Simulation summary

According to DD-PBE0 on HSE06 geometries, a vacancy of Al next to a vacancy of O in theta-Al2O3 (space group C2/m) (charge -2, spin 1/2, on the Al site with 4 O at a mean 1.77 Å and the O site with 3 Al at a mean 1.83 Å, about Cs symmetry, nucleus: Al with 6 O at 1.81 to 2.08 Å, part of the defect, 7.49 Å from the atom with the most spin) has a quadrupole coupling eQVzz/h of ²⁷Al of -12.1 MHz and a net spin on the atom (in its Voronoi cell) of 0.000 electrons.